Calculated properties

orthorhombic GeSiZr2 in Pmn21, #31 by DFT (PBEsol) -> density of states within about 0.2 eV of the Fermi level 0.237 states/eV per atom
R8 germanium, -1.5% biaxial strain in the (11-20) plane by DFT (PBE) -> density of states within about 0.2 eV of the Fermi level 0.127 states/eV per atom
AgAl in Fd-3m by DFT (PBEsol) -> density of states within about 0.2 eV of the Fermi level 0.456 states/eV per atom, mean Fermi velocity 8.787 10⁵ m/s
orthorhombic HfNbSi4Ti2 in Pmmm, #47, +2.4% biaxial strain in the (001) plane by r2SCAN+SOC -> density of states within about 0.2 eV of the Fermi level 0.543 states/eV per atom
tetragonal Mn5Ni2Pt3 in P4/mmm, #123 by DFT (PBE) -> density of states within about 0.2 eV of the Fermi level 0.621 states/eV per atom, spin polarisation near the Fermi level -31.12 %, largest spin moment on one atom 3.716 μB
Ta2NbGe6 in C222 by PBE+SOC -> density of states within about 0.2 eV of the Fermi level 0.394 states/eV per atom
tetragonal InPb2 in I4/mmm, #139 by SCAN -> density of states within about 0.2 eV of the Fermi level 0.513 states/eV per atom, mean Fermi velocity 12.20 10⁵ m/s
NiSe in R3m by DFT-LDA -> density of states within about 0.2 eV of the Fermi level 0.553 states/eV per atom
Pt3NiAl4 in R3, +1% biaxial strain in the (0001) plane by DFT (PBEsol) -> density of states within about 0.2 eV of the Fermi level 0.196 states/eV per atom, energy relative to the unstrained cell 2.752 meV/atom, mean in-plane stress, positive in tension 3.080 GPa
orthorhombic IrNiRu2 in Pmm2, #25, +1.5% uniaxial strain along [100] by WC -> density of states within about 0.2 eV of the Fermi level 1.156 states/eV per atom, mean Fermi velocity 3.162 10⁵ m/s
monoclinic AlFeO6Sc2 in C2/m, #12 by LAK -> density of states within about 0.2 eV of the Fermi level 0.103 states/eV per atom, spin polarisation near the Fermi level -9.69 %
trigonal titanium disulfide in P-3m1, #164, +1.5% biaxial strain in the (0001) plane by GFN1-xTB (tight binding) (remark: doubtful: it relaxed to a cell whose proportions differ from the given one's by over 8%) -> density of states within about 0.2 eV of the Fermi level 0.416 states/eV per atom, mean Fermi velocity 0.983 10⁵ m/s, energy relative to the unstrained cell 3.236 meV/atom, mean in-plane stress, positive in tension 1.778 GPa
cubic AlMo6Pt in Pm-3, #200, +3% uniaxial strain along [110], other dimensions held by DFT (PBE) -> density of states within about 0.2 eV of the Fermi level 0.581 states/eV per atom
monoclinic Mo5W2 in C2/m, #12, -1% uniaxial strain along [001] by DFT (PBEsol) -> density of states within about 0.2 eV of the Fermi level 0.565 states/eV per atom, energy relative to the unstrained cell 1.732 meV/atom, uniaxial stress, positive in tension -3.504 GPa
ZrTi3Si2Ge2 in Pmm2 by r2SCAN meta-GGA -> density of states within about 0.2 eV of the Fermi level 0.437 states/eV per atom
tetragonal GeSbZr in P4/nmm, #129, +4.5% shear strain between [100] and [001] by revPBE -> density of states within about 0.2 eV of the Fermi level 0.348 states/eV per atom
C2Ti3 MXene in P63/mmc, #194 by LAK -> density of states within about 0.2 eV of the Fermi level 0.313 states/eV per atom
WN in P63/mmc by DFT (PBEsol) -> density of states within about 0.2 eV of the Fermi level 0.631 states/eV per atom, mean Fermi velocity 4.688 10⁵ m/s, shear modulus (Hill average) 116.7 GPa, Young's modulus (Hill average) 318.6 GPa, energy relative to the wurtzite structure 186.1 meV/atom, Poisson's ratio (Hill average) 0.365 [measured: WN (phase not stated): Young's modulus 390 GPa (single crystal)]
hexagonal Ge2Ni6Si in P-6, #174, on the lattice of Pd6SiGe2 by DFT (PBEsol) (remark: doubtful) -> density of states within about 0.2 eV of the Fermi level 0.403 states/eV per atom
cubic CCr6Cu2N in Fm-3m, #225, +3.6% biaxial strain in the (111) plane by r2SCAN meta-GGA -> density of states within about 0.2 eV of the Fermi level 1.251 states/eV per atom, energy relative to the unstrained cell 24.79 meV/atom, mean in-plane stress, positive in tension 10.22 GPa
tetragonal Co2MnNi in P4/mmm, #123 by DFT-LDA -> density of states within about 0.2 eV of the Fermi level 1.520 states/eV per atom, mean Fermi velocity 2.261 10⁵ m/s, spin polarisation near the Fermi level 45.08 %, largest spin moment on one atom 1.904 μB
TaSn2Te6 in P-3m1 by DFT-LDA -> density of states within about 0.2 eV of the Fermi level 0.657 states/eV per atom
B2 nickel monoaluminide in Pm-3m, #221 by DFT (PBEsol) -> density of states within about 0.2 eV of the Fermi level 0.413 states/eV per atom
STeTi, 2D sheet, +2% biaxial strain in its plane by DFT (PBEsol) (remark: doubtful) -> density of states within about 0.2 eV of the Fermi level 0.373 states/eV per atom
monoclinic FeGe2Mn in P21, #4 by DFT (PBE) -> density of states within about 0.2 eV of the Fermi level 0.703 states/eV per atom, spin polarisation near the Fermi level -63.60 %, largest spin moment on one atom 1.981 μB
tetragonal Cr2HfN3 in I4/mmm, #139 by DFT (PBE) -> density of states within about 0.2 eV of the Fermi level 0.362 states/eV per atom, spin polarisation near the Fermi level 23.77 %, largest spin moment on one atom 2.404 μB
rhombohedral Ge2SiSn in R3m, #160, -0.5% biaxial strain in the (10-10) plane by DFT (PBEsol) -> density of states within about 0.2 eV of the Fermi level 0.065 states/eV per atom, energy relative to the unstrained cell 0.595 meV/atom, mean in-plane stress, positive in tension -0.666 GPa
Ti2Mo2CN in I-4m2, +1.2% biaxial strain in the (100) plane by DFT (PBE) -> density of states within about 0.2 eV of the Fermi level 0.810 states/eV per atom, energy relative to the unstrained cell 4.044 meV/atom, mean in-plane stress, positive in tension 4.289 GPa
orthorhombic Cl3Li2P3Ta2 in Amm2, #38 by r2SCAN meta-GGA -> density of states within about 0.2 eV of the Fermi level 0.341 states/eV per atom
cubic InW3 in Fm-3m, #225 by DFT (PBEsol) -> density of states within about 0.2 eV of the Fermi level 0.781 states/eV per atom, mean Fermi velocity 4.036 10⁵ m/s, shear modulus (Hill average) 46.73 GPa, Young's modulus (Hill average) 132.0 GPa, elastic constant C11 256.4 GPa, elastic constant C12 249.0 GPa
hexagonal NbSe4W in P-6m2, #187, on the lattice of NbWS4 by vdW-DF-cx -> density of states within about 0.2 eV of the Fermi level 0.448 states/eV per atom
cubic PbS3Ti in Pm-3m, #221, at 6 GPa by DFT (PBEsol) -> density of states within about 0.2 eV of the Fermi level 0.317 states/eV per atom